First-principles data

aqueous oxidation of the Si-H bond of Si(BH3⁻)(SiH3)(OH)-H (a cluster model of silicon with boron) by HO2⁻, 3 extra explicit H2O, [etchant] = 1 M, multistep oxidation pathway by ωB97M-V/SMD//B3LYP-D4 (remark: this method missed its lab check; continuum solvation is poor at so high a charge) => free energy of the pre-reaction complex with respect to the isolated reactants at 25 °C 17.4 kJ/mol, free energy of the Si–O bond-forming transition state TS1 relative to the isolated reactants at 25 °C 43.1 kJ/mol, ΔG(INT) vs. separated reactants (adduct, 25 °C) 39.8 kJ/mol, Gibbs free energy of TS2 (H–O formation, Si–H and O–O cleavage, H transfer) relative to the separated reactants at 25 °C 92.3 kJ/mol, ΔG_PC relative to isolated reactants (T = 25 °C) -421.3 kJ/mol
aqueous-phase Sn–O bond scission in the SnO2 cluster model Sn(OH)3-OSn(OH)3 by CH3COOH, with 3 extra explicit water molecules and 1 M etchant, route where the new group first attaches to the metal by ωB97M-V/SMD//B3LYP-D4 (remark: this method missed its lab check; includes the metal's uptake of water; the metal may hold too few waters; forms with a further bridge, which can be much lower, were left out) => free energy of the pre-reaction complex with respect to the isolated reactants at 25 °C -47.0 kJ/mol, free energy of the Sn–O bond-forming transition state TS1 relative to the isolated reactants at 25 °C -35.2 kJ/mol, ΔG of the intermediate vs. separated reactants (bond intact, new ligand other than H2O on the metal, 25 °C) -90.2 kJ/mol, Gibbs energy of the second transition state relative to the separated reactants (Sn-O forms and Sn-O breaks, 25 °C) -40.8 kJ/mol, ΔG_PC relative to isolated reactants (T = 25 °C) -66.2 kJ/mol
the aqueous oxidation of the Si-Si bond of SiH3-SiH3 (a cluster model of silicon) by H2O2 with F⁻, 3 further explicit waters, etchant at 1 mol/L, its parts already together, multistep oxidation by LC-ωPBE-D3(BJ)/SMD//B3LYP-D4 (remark: this method missed its lab check) => free energy of the pre-reaction complex with respect to the isolated reactants at 25 °C 22.9 kJ/mol, ΔG‡(TS1) relative to separated reactants (Si–O formation + 2 H transfers, 25 °C) 72.0 kJ/mol, ΔG(INT) vs. separated reactants (adduct, 25 °C) 72.8 kJ/mol, Gibbs free energy of TS2 (Si–O formation, Si–Si and O–O cleavage, H transfer) relative to the separated reactants at 25 °C 124.9 kJ/mol, ΔG_PC relative to isolated reactants (T = 25 °C) -475.3 kJ/mol
the aqueous cleavage of the Si-N bond of Si(NHSiH3)(NH2)2-NH2 (a cluster model of silicon nitride) by HF2⁻, 3 further explicit waters, etchant at 1 mol/L, associative path by PBE0-D3(BJ)/SMD//B3LYP-D4 (remark: this method missed its lab check) => free energy of the pre-reaction complex with respect to the isolated reactants at 25 °C 11.9 kJ/mol, free energy of the Si–F bond-forming transition state TS1 relative to the isolated reactants at 25 °C 33.9 kJ/mol, ΔG(INT) vs. separated reactants (adduct, 25 °C) -22.6 kJ/mol, ΔG‡(TS2) with respect to the separated reactants for Si–N bond scission at 25 °C -9.0 kJ/mol, ΔG_PC relative to isolated reactants (T = 25 °C) -31.4 kJ/mol